According to rev-vdW-DF2, the surface reaction CH$_{3}$NC(CH$_{3}$)NCH(ads) + O(ads) → CH$_{3}$NC(CH$_{3}$)NC(ads) + OH(ads) on Ru(0001) has a C-H distance in the transition state (breaking bond) of 1.44 Å, a H-O distance in the transition state (forming bond) of 1.27 Å, a magnitude of the transition state's imaginary frequency (rigid slab) of 1577 cm-1, a net Bader charge on the adsorbate in the transition state of -1.28 e and a zero-point correction to the forward barrier of -0.18 eV. According to rev-vdW-DF2, cyclo[C(CH$_{3}$)CH$_{2}$CH$_{2}$CH$_{2}$CH$_{2}$CH]* + * → cyclo[C(CH$_{3}$)CH$_{2}$CH$_{2}$CH$_{2}$CHCH]* + H* over Mo(110) has a C-H distance in the transition state (breaking bond) of 1.52 Å, a magnitude of the transition state's imaginary frequency (rigid slab) of 869 cm-1, a net Bader charge on the adsorbate in the transition state of -0.83 e and a zero-point correction to the forward barrier of -0.13 eV. According to rev-vdW-DF2, the reaction cyclo[CH2CH2CH2CH2CH2CH2]* → cyclo[CH2CH2CH2CH2CH2CH]* + H* on Rh(111) has a C-H distance in the transition state (breaking bond) of 1.61 Å, a magnitude of the transition state's imaginary frequency (rigid slab) of 868 cm-1, a net Bader charge on the adsorbate in the transition state of 0.03 e and a zero-point correction to the forward barrier of -0.13 eV.